{"formula": "AcCN2Cl", "sg": "P2_1/m", "xc": "r2SCAN+rVV10", "density [g/cm³]": 5.87, "signed distance to the hull of all other phases (positive above) [meV per atom]": -84, "E_coh [eV/atom]": 6.06}
{"formula": "Cd3SbO7B", "sg": "Pna2_1", "xc": "DD-r2SCANH with spin-orbit coupling", "computed E_gap [eV]": 3.78}
{"formula": "Au4Sr3Si4", "sg": "Immm", "xc": "r2SCAN", "ΔHf [eV/atom]": -0.63}
{"formula": "TaZrN", "sg": "P3m1", "case": "(01-13) surface", "xc": "r2SCAN", "E_surf [J/m^2]": 2.68}
{"formula": "Ga2BaSe4", "sg": "Cccm", "case": "(023) surface", "xc": "r2SCAN", "remark": "may be polar", "E_surf [J/m^2]": 0.41}
{"formula": "Ga13Fe4", "sg": "C2/m", "xc": "r2SCAN", "G [GPa]": 50, "Young's modulus (Y) [GPa]": 125}
{"formula": "MoSc2", "sg": "Cmcm", "xc": "r2SCAN", "ΔHf [eV/atom]": 0.19}
{"formula": "CuPbF6", "sg": "P-1", "xc": "r2SCAN+rVV10", "average volume per atom [Å3/atom]": 13.2}
{"formula": "Cd3Hg2TeSe4", "sg": "Imm2", "xc": "QSGW", "computed E_gap [eV]": 1.01}
{"formula": "Zr8N7", "sg": "C2/m", "xc": "PBEsol", "surface energy for the energetically favored orientation and termination [J/m^2]": 1.61, "work function Φ for the most stable facet and termination [eV]": 2.81}
{"formula": "TmCu4Ag", "sg": "F-43m", "xc": "r2SCAN", "ΔHf [eV/atom]": -0.26}
{"formula": "ZnIr3", "sg": "Imm2", "xc": "r2SCAN", "ΔHf [eV/atom]": -0.12}
{"formula": "Bi4Y7", "sg": "C2/m", "xc": "r2SCAN+rVV10", "average volume per atom [Å3/atom]": 30.2}
{"formula": "τ-boride AlNi20B14", "case": "(100) surface, spin-paired calculation", "xc": "r2SCAN", "workfunction [eV]": 5.42}
{"formula": "Ni2Zr6N", "sg": "C2/m", "case": "point defect V_N^{0}", "xc": "r2SCAN", "change in total supercell magnetisation on introducing a vacancy [μB]": 0.00}
{"formula": "alpha-Ge3N4", "xc": "HSE06", "ΔHf [eV/atom]": -0.09, "experiment": "Ge3N4 (phase not stated): formation enthalpy = -15.7 kcal/mol (298 K)"}
{"formula": "Ba2SiSe4", "sg": "P2_1/m", "xc": "r2SCAN+rVV10", "bulk modulus [GPa]": 32}
{"formula": "VCaO2", "sg": "R-3m", "xc": "r2SCAN+U", "Gibbs free energy of OH adsorption [eV]": -0.82, "OER overpotential [V]": 1.67, "ΔG_O* − ΔG_OH* [eV]": 0.18, "absolute deviation of ΔG_O − ΔG_OH from 1.6 eV [eV]": 1.42}
{"formula": "HgCu2SiTe2Se2", "sg": "C2", "xc": "r2SCAN+rVV10", "average volume per atom [Å3/atom]": 24.8}
{"formula": "AlGaP2", "sg": "P-4m2", "case": "(100) surface", "xc": "r2SCAN+rVV10", "semilocal electron affinity χ = E_vac − EC [eV]": 3.92, "ionization potential (semilocal DFT) [eV]": 5.74}
{"formula": "Sn3GeO5", "sg": "P21", "case": "Co on Ge's site", "xc": "the study of a defect (r2SCAN, against HSE06's band edges)", "defect formation energy E_f (EF at midgap, most favorable chemical potentials) [eV]": 0.90}
{"formula": "BaAl2Si2O8", "sg": "C2/c", "xc": "r2SCAN", "stabilization energy due to electron self-trapping [eV]": 0.21, "depth of the electron polaron state below the conduction band minimum [eV]": 1.36}
{"formula": "Tb2BaO4", "sg": "Pnma", "xc": "r2SCAN", "ΔHf [eV/atom]": -3.58}
{"formula": "Hf7CrSrO16", "sg": "P1", "xc": "PBE0", "ΔHf [eV/atom]": -3.43}